Simulation summary

Formula & Symmetry & Theory & Density of states within about 0.4 eV of the Fermi energy [states/eV per atom] \\
\hline
Ni$_3$Ti$_2$Si$_4$ & P$\bar{3}$m1 & LDA & 0.427 \\